DFT results

* CdTi4(AsO4)6 (space group P-1, no. 2): DFT-r2SCAN bulk modulus B0 55 GPa
* K6Na3Al3Sb2As4 (space group Ibam, no. 72): r2SCAN+rVV10 bulk modulus B0 25 GPa
* B20 PtAl (space group P213, no. 198): DFT-r2SCAN cell volume per atom 14.5 Å3/atom
* Ba2NdFe3O9 (space group P-3c1, no. 165): r2SCAN+U (remark: 4f moments left out) net magnetic moment μ 0.00 μB per atom
* Ga7RhO11F2 (space group C2/m, no. 12): r2SCAN+rVV10 cell volume per atom 10.6 Å3/atom
* α-VO(SO4): r2SCAN+U+rVV10 modulus of elasticity in shear 56 GPa, E 133 GPa
* Al4PS3Cl3 (space group R-3m, no. 166): r2SCAN+rVV10 theoretical density 1.85 g/cm^3, ΔE vs. competing phases 119 meV per atom, cohesive energy of the solid 4.14 eV per atom
* Sr2PdO3 (space group Pmm2, no. 25), (111)-oriented surface: r2SCAN+rVV10 (remark: may be polar) surface energy σ 1.29 J m-2
* K8Sc9Zr18O18N18 (space group Cm, no. 8): DFT-r2SCAN bulk modulus B0 149 GPa
* CuInPb2 (space group I4/mcm, no. 140), (001)-oriented surface, slab: large: RPBE energy of hydrogen adsorption with the revised Perdew–Burke–Ernzerhof (RPBE) functional 0.66 eV
* Al4Mo2O9 (space group P-3c1), (01-12) surface: r2SCAN+U valence band maximum below the vacuum level 5.38 eV
* CsLi2TlSiO4 (space group Ima2, no. 46): DFT-PBEsol ΔHf -2.03 eV per atom